[transition-state theory on rev-vdW-DF2//r²SCAN+rVV10 (no better than guessing on published processes)] bare Co(0001) versus amorphous SiO2 with 4.1 OH per nm², initial uptake of pentakis(dimethylamido)tantalum with no inhibitor, precursor at 10 Pa (remark: this method missed its lab check on sticking probabilities; first steps on ideal surfaces, not a film's selectivity; one patch of a glass that a learned potential made; the slab has a lower form; this approach missed its lab check on selectivity; uptake on Co(0001) may be too high): log10 of the uptake rate ratio of Co(0001) to SiO2 at 150 °C = 0.0, log10 of the uptake rate ratio of Co(0001) to SiO2 at 250 °C = 0.0, log10 of the uptake rate ratio of Co(0001) to SiO2 at 350 °C = -0.1